Q: What does r2SCAN give for neutral v_Zn in barium zinc pyrophosphate (BaZnP2O7) (P-1) (Zn-rich)?
A: The defect formation energy (no ionic relaxation) is 7.78 eV and the variation of the total magnetic moment is 2 μ_B.

Q: What does r2SCAN give for a (102)-oriented surface of uranium molybdenum carbide UMoC2 (Pnma) (U-terminated, with C, U and MoC2 beneath)?
A: The surface relaxation Δz of the outer U atoms (relative to the slab center, outward positive) is -0.07 Å.

Task: estimate the HSE06 result for Gd on In's site in In6TeO12 (R-3) (remark: 4f levels left out).
Answer: ε(+1/+2) − E_v 0.23 eV, E_c − ε(+1/+2) 2.64 eV, ε(0/+1) − E_v 0.38 eV and E_c − ε(0/+1) 2.49 eV

Q: What does r2SCAN give for a dilute Ga solute in V5Si3 (I4/mcm) (remark: it replaces Si)?
A: The solution energy E_sol at solute saturation is 0.13 eV and the volume change of the host lattice is 2.3 Å³ per solute atom.

Task: estimate the HSE06 result for CrPSeS3 (C2/m).
Answer: theoretical energy band gap of an isolated layer 2.44 eV

Task: estimate the DD-RSH-CAM result for In on Cd's site in MgCd4Te5 (I-4m2) (site 4e at 0 0 0.2) (remark: further charges may be stable).
Answer: ε(-1/+1) − E_v 2.18 eV and E_c − ε(-1/+1) 0.13 eV

Task: estimate the r2SCAN with HSE06 band edges result for As_P in cobalt diphosphide (CoP2) (P21/c) (site 4e at 0.34 0.63 0.13, in the growth that favours it most).
Answer: ΔE_f(q = 0) with the Fermi energy at the VBM 0.11 eV

Q: What does r2SCAN give for In on Sn's site next to Na on Sn's site in α-SnO (P4/nmm)?
A: The binding energy E_b (positive means attraction) for In_Sn⁻¹ + Na_Sn⁻¹ -> (In_Sn-Na_Sn)⁻² is -0.08 eV.